Simulation summary

Calculations on a pair of neutral Rh and W atoms in vacuum (lowest state found, referenced to the free atoms) with scalar-relativistic LDA (remark: not checked against measurements) yield a pair potential V(r) at r = 0.9 Å of 376.3 eV and a pair potential V(r) at r = 1 Å of 222.5 eV.
With rev-vdW-DF2, we obtain for CHCHCHCCCHO adsorbed on Ru(10-11) (remark: this method missed its lab check) a reaction energy to form it from the gases CH4, H2O and H2 of 4.76 eV.
Calculations on the gas-phase dissociative electron attachment e⁻ + BMe(PH3) → B(PH3) + CH3⁻ with r2SCAN-D4//ωB97X-D3(BJ) (remark: not checked against measurements; a ground state's spin is unsure) yield a thermochemical reaction threshold ΔE(0 K) of 3.94 eV.
Calculations on the reaction HCOOH* → HCOO* + H* on Mo(110) precovered with 2.7 CH2CHCH2 per nm² (1.12 nm² cell) with rev-vdW-DF2 (remark: this method missed its lab check on clean surfaces' barriers; the barrier may be too high, as the path starts above the reactants' lowest state) yield an activation energy from the adsorbed reactant of 0.54 eV, a reverse reaction barrier with respect to separately adsorbed products of 2.01 eV and a ΔETS relative to the clean surface (gas-phase reference for both) of 0.32 eV.